Simulation summary

Zr2CoPt3Si4 (P-4m2) was studied in r2SCAN + SOC, where its mL(Co) with spins along the c direction equals 0.023 μ_B, its mL(Zr) with spins along the a direction equals 0.004 μ_B and its mL(Co) with spins along the a direction equals 0.026 μ_B.